Simulation summary

RPBE gives the (11-20) facet of TiTaC2 (R-3m, No. 166) (9.3 Å film) (remark: doubtful: it includes the strain energy of another functional's geometry) a γ_surf of 3.30 J/m^2. r2SCAN+rVV10 gives LaY3O6 (P3m1, No. 156) a V/N of 14.1 Å³/atom.